BaRaCaSeO6 (space group F-43m, cubic) (on the lattice of BaRaCaTeO6) was studied in r²SCAN+D3(BJ), where its static dielectric constant equals 19.9.
SnPbGe2Te6 (space group P312, trigonal) (+1% biaxial strain in the (0001) plane) was studied in r²SCAN+rVV10, where its strain normal to the (0001) plane equals -0.337 %.
ScGe2SbS5 (space group Cm, monoclinic) was studied in optB88-vdW, where its lowest optical phonon at the zone centre (negative if imaginary) equals -79.39 cm⁻¹.
SrLiBi (space group P-6m2, hexagonal) was studied in AM05, where its formation energy equals -0.73 eV per atom.
Within TM, ScInGaN3 (space group P3m1, trigonal) (-0.75% uniaxial strain along [0001]) is found to have a volume of 11.2 Å³ per atom.
Within evGW0@r²SCAN, CdHg2ZnTe4 (space group P-4m2, tetragonal) (+2% biaxial strain in the (110) plane, other dimensions held) is found to have a theoretical band gap of 0.55 eV.
Mn2Al2Ge (space group P-3m1, trigonal) was studied in GGA-PBEsol, where its magnetic moment equals 0.69 μB per atom.
Within GGA-PBEsol, ScSnTe (space group P4/nmm, tetragonal) (at 4 GPa) is found to have a lowest optical phonon at the zone centre (negative if imaginary) of 51.30 cm⁻¹.
HfZrSi2 (space group Amm2) was studied in PET-OMAD-S (machine-learned potential), where its volume equals 17.0 Å³ per atom.
Within LDA+U+SOC, NaLiNi2O4 (space group P-1, triclinic) is found to have a magnetic moment of 0.25 μB per atom.
In5Ga2As3P4 (space group R3m, rhombohedral) was studied in PET-MAD-S 1.6 (machine-learned potential), where its shear modulus (Hill average) equals 31.27 GPa, its Young's modulus (Hill average) equals 80.41 GPa, its elastic constant C11 equals 108.5 GPa, its elastic constant C12 equals 41.58 GPa, its elastic constant C13 equals 34.53 GPa and its elastic constant C33 equals 125.3 GPa.
Within r²SCAN+D3(BJ), Cu2CaGeTe4 (space group I-42m, tetragonal) (remark: doubtful: it includes the strain energy of another functional's geometry) is found to have a formation energy of -0.44 eV per atom.
Within SevenNet-0 (machine-learned potential), K2NaZnF6 (space group Fm-3m, cubic) is found to have a lowest optical phonon at the zone centre (negative if imaginary) of -58.76 cm⁻¹.
Within optB88-vdW, NaAgPtBr6 (space group P312, trigonal) is found to have a formation energy of -0.82 eV per atom.
ordered Hg0.5Zn0.5Se (space group P-4m2, tetragonal) (at 4.5 GPa) was studied in r²SCAN, where its theoretical smallest direct gap equals 0.516 eV.
KNa3N4Cl2 (space group Cm, monoclinic) was studied in GGA-PBEsol, where its formation energy equals -0.77 eV per atom.
WRu3C4 (space group R3m, rhombohedral) was studied in mBEEF, where its theoretical band gap equals 0.00 eV.
BaPO3 (space group Fm-3m, cubic) was studied in GW (G₀W₀@r²SCAN), where its theoretical smallest direct gap equals 3.014 eV.
Within HSE, Ti2AlN MAX phase (+0.5% biaxial strain in the (0001) plane) is found to have a density of states within about 0.2 eV of the Fermi level of 0.355 states/eV per atom, an energy relative to the unstrained cell of 0.674 meV/atom and a mean in-plane stress, positive in tension of 1.756 GPa.
Within r²SCAN, BaCaPbBi (space group Pmmm, orthorhombic) is found to have a density of states within about 0.2 eV of the Fermi level of 0.487 states/eV per atom and a mean Fermi velocity of 7.869 10⁵ m/s.
LiIrBi2O6 (space group R3, rhombohedral) (-2.4% biaxial strain in the (11-20) plane) was studied in r²SCAN (remark: without LO-TO splitting), where its highest zone-center phonon equals 643 cm⁻¹.
NaRhTe2 (space group P-3m1, trigonal) was studied in TASK, where its hole mass (harmonic mean over directions) equals 0.678 m_e.
GaAlTeSSe (space group P1, triclinic) was studied in r²SCAN, where its hole mass (harmonic mean over directions) equals 0.831 m_e, its highest zone-centre vibration of the computed cell equals 476.2 cm⁻¹ and its energy of mixing from GaAlS2Se and GaAlTe2Se in the Cm structure equals 12.70 meV/atom.
Within MS0, CdAgScTe3 (space group P1, triclinic) is found to have a volume of 34.1 Å³ per atom.